First-principles data

At the PBE level, Pt2GeSi (space group P4/mmm, no. 123) shows a density of states within about 0.2 eV of the Fermi level of 0.453 states/eV per atom, a mean Fermi velocity of 7.433 10⁵ m/s, a shear modulus (Hill average) of 15.02 GPa, a Young's modulus (Hill average) of 43.73 GPa, an elastic constant C11 of 180.6 GPa and an elastic constant C12 of 154.7 GPa. At the PBEsol level, ScAl4GaN6 (space group P3m1, no. 156) shows a calculated band gap of 2.7 eV. At the PBEsol level, Sc3InN4 (space group C2/c, no. 15) shows a volume of 12 Å³ per atom. At the PBEsol level, SnSi2O6 (space group C2) (-2.4% biaxial strain in the (100) plane) shows a lattice constant a of 9.375 Å, a lattice constant b of 4.754 Å, a lattice constant c of 5.550 Å, a density of 3.637 g/cm³, a mean distance to the nearest neighbour of 1.660 Å and a shortest distance from O to its first shell of neighbours of 1.620 Å. At the rev-vdW-DF2 level, VWSSe3 (space group P3m1, no. 156) shows a density of states within about 0.2 eV of the Fermi level of 0.360 states/eV per atom, a spin polarisation near the Fermi level of -40.68 % and a largest spin moment on one atom of 0.715 μB. According to PBEsol+D3(BJ), In2AlGaN3As (space group Cm) has a calculated band gap of 0.0 eV. According to PW91, Ba2ZrTiO6 (space group Fm-3m, no. 225) (under uniaxial strain of +1% in the [001] direction) has a calculated smallest direct gap of 2.335 eV. At the LDA level, In2O (space group Pn-3m, no. 224) (pressure: 2 GPa) shows a density of states within about 0.2 eV of the Fermi level of 0.499 states/eV per atom. According to PBEsol, Fe2CoPd (space group Pmmm, no. 47) has a density of states within about 0.2 eV of the Fermi level of 1.017 states/eV per atom, a mean Fermi velocity of 2.884 10⁵ m/s, a spin polarisation near the Fermi level of -69.56 % and a largest spin moment on one atom of 2.738 μB. According to HSE06, a two-dimensional structure of SnGeSb4Te8 (+1.6% in-plane uniaxial strain perpendicular to the shortest lattice vector, other dimensions fixed) (remark: doubtful: the k-points may have missed a band edge, or a crossing of bands) has a calculated band gap of 0.3 eV. According to SevenNet-0 (machine-learned potential), CaSnO2S (space group P4/mmm) has a shear modulus (Hill average) of 57.58 GPa, a Young's modulus (Hill average) of 146.4 GPa, an elastic constant C11 of 256.0 GPa, an elastic constant C12 of 74.69 GPa, an elastic constant C13 of 41.07 GPa and an elastic constant C33 of 165.2 GPa. According to r2SCAN+rVV10, WMo3 (space group R-3m, no. 166) has a density of states within about 0.2 eV of the Fermi level of 0.516 states/eV per atom and a mean Fermi velocity of 7.999 10⁵ m/s.